Crystal & Symmetry & Case & Method & Remark & Result & measured \\
\hline
Mo2Co3Ag2 & R3m & - & PBEsol & - & magnetic moment 0.44 μB/atom & - \\
Co6 Nb1 Ta1 & Pmm2, #25 & - & MACE-MPA-0 (machine-learned potential) & - & volume 12.3 Å³/atom & - \\
As1 B2 Ga2 N3 & R3m, #160 & - & r2SCAN+rVV10 & - & density of states within about 0.2 eV of the Fermi level 0.135 states/eV per atom & - \\
Co2 Pt1 & C2/m, #12 & two-up, two-down spin sequence & PBEsol & - & mean distance to the nearest neighbour 2.468 Å & - \\
Ba1 In2 Ir1 & Cmcm, #63 & under biaxial strain of -0.5% in the (001) plane & r2SCAN & - & density of states within about 0.2 eV of the Fermi level 0.474 states/eV per atom & - \\
TiNbO4 & C2/m & - & r2SCAN & - & formation energy -3.08 eV/atom & - \\
rock-salt InAs & Fm-3m & - & TM & - & computed band gap 0.00 eV & InAs (phase not stated): band gap 0.36 eV (300 K, thermal band gap) \\
Fe3Co3Pt2 & Fmmm & -2.25% biaxial strain in the (010) plane & r2SCAN & doubtful: it relaxed to a cell whose proportions differ from the given one's by over 8% & magnetic moment 1.96 μB/atom & - \\
In2BiSb & P21/m & +0.75% biaxial strain in the (100) plane & r2SCAN & doubtful: it relaxed to a cell whose proportions differ from the given one's by over 8% & volume 30.9 Å³/atom & - \\
Ba2 Ca1 S3 & P$\bar{3}$m1, #164 & - & WC & - & volume 28.6 Å³/atom & - \\
H1 La1 Se1 & P$\bar{6}$m2, #187 & - & BEEF-vdW & - & volume 20.3 Å³/atom & - \\
Zr4InGa & C2/m & - & TM & doubtful: the average over energy may be far from the value at the Fermi level itself, and can even change the other way & density of states within about 0.2 eV of the Fermi level 0.723 states/eV per atom & - \\